| crystal | symmetry | theory | result |
|---|---|---|---|
| Ag5 Al4 | I4/mmm, tetragonal | r²SCAN | mean net atomic charge of Ag from Bader analysis -0.64 e; mean net atomic charge of Al from Bader analysis 0.80 e |
| F6 Mn2 Na4 O7 P2 | P2/c, monoclinic | r²SCAN+U | mean net atomic charge of Na from Bader analysis 0.91 e; mean net atomic charge of Mn from Bader analysis 2.00 e; mean net atomic charge of P from Bader analysis 3.86 e; mean net atomic charge of O from Bader analysis -1.54 e; mean net atomic charge of F from Bader analysis -0.76 e |
| La3Au4Ga2 | C2/m | r²SCAN | mean net atomic charge of La from Bader analysis 1.60 e; mean net atomic charge of Au from Bader analysis -1.16 e; mean net atomic charge of Ga from Bader analysis -0.08 e |
| Ag2 Al10 La1 | Fmmm, orthorhombic | r²SCAN | mean net atomic charge of La from Bader analysis 1.31 e; mean net atomic charge of Ag from Bader analysis -1.23 e; mean net atomic charge of Al from Bader analysis 0.12 e |
| Nb1 Po4 Rb3 | I-43m, cubic | r²SCAN+rVV10 | mean net atomic charge of Rb from Bader analysis 0.77 e; mean net atomic charge of Nb from Bader analysis 1.24 e; mean net atomic charge of Po from Bader analysis -0.89 e |
| Ba6 O8 Po1 | Fm-3m, cubic | r²SCAN | mean net atomic charge of Ba from Bader analysis 1.52 e; mean net atomic charge of Po from Bader analysis 2.22 e; mean net atomic charge of O from Bader analysis -1.41 e |
| Cu2Mn3Sn(PO4)6 | P1 | r²SCAN+U | mean net atomic charge of Cu from Bader analysis 1.36 e; mean net atomic charge of Mn from Bader analysis 2.04 e; mean net atomic charge of Sn from Bader analysis 2.75 e; mean net atomic charge of P from Bader analysis 3.90 e; mean net atomic charge of O from Bader analysis -1.46 e |
| Ga4 Ge2 La3 | C2/m, monoclinic | r²SCAN | mean net atomic charge of La from Bader analysis 1.41 e; mean net atomic charge of Ga from Bader analysis -0.55 e; mean net atomic charge of Ge from Bader analysis -1.03 e |